Calculated properties

vdW-DF3-opt1 run on CdI2-type TiTe2 finished: density of states within about 0.4 eV of the Fermi energy = 0.532 states/eV per atom
vdW-DF3-opt2 run on ZrTa2N4 (Cmcm, orthorhombic), substitutional As on the N site (As_N) (next to 4 Ta), x_As = 12.5% finished: density of states within about 0.4 eV of the Fermi energy = 0.226 states/eV per atom
r²SCAN run on orthorhombic Cu2GeSe3 (Imm2), Co substituting for Cu, 25% Co finished: density of states within about 0.4 eV of the Fermi energy = 0.194 states/eV per atom, electron spin polarization in an energy window around E_F = -24.72 %, net magnetic moment of the simulation cell (spin only) = 2.251 Bohr magnetons, maximum atom-resolved spin moment = 2.060 Bohr magnetons
BLYP run on Mg3Zr2Ga3 (Pmmm, orthorhombic) finished: density of states within about 0.4 eV of the Fermi energy = 0.360 states/eV per atom
PBEsol run on TaNb2Mo5 (I4/mmm, tetragonal) finished: density of states within about 0.4 eV of the Fermi energy = 0.567 states/eV per atom
BEEF-vdW run on tetragonal YC2 (I4/mmm), Nb substituting for Y, 1 in 8 finished: density of states within about 0.4 eV of the Fermi energy = 0.285 states/eV per atom
r²SCAN run on BaYPt2P2 (P-3m1, trigonal) finished: density of states within about 0.4 eV of the Fermi energy = 0.297 states/eV per atom
LDA run on WCoPt (Imm2, orthorhombic), neutral W antisite on the Pt site (W_Pt), simulation box of 27 atoms finished: density of states within about 0.4 eV of the Fermi energy = 0.893 states/eV per atom